1. polar o-Hf0.5Zr0.5O2(001) (space group Pca2_1) between HfN(001) electrodes in short circuit, 8 cation planes thick, ordered alloy, rock-salt HfN strained to fit the film, abrupt single-domain model, polarization counted from cubic fluorite, at the interface that the polarization points away from: r²SCAN+rVV10 (remark: not checked against measurements; the film became distorted at an interface; the film reconstructed here) areal density of contacts from the film's O to the electrode's Hf 9.5 per nm², shortest length of contacts from the film's O to the electrode's Hf 2.10 Å, mean length of contacts from the film's O to the electrode's Hf 2.11 Å, areal density of contacts from the film's Zr to the electrode's N 1.9 per nm², shortest length of contacts from the film's Zr to the electrode's N 2.33 Å, mean length of contacts from the film's Zr to the electrode's N 2.33 Å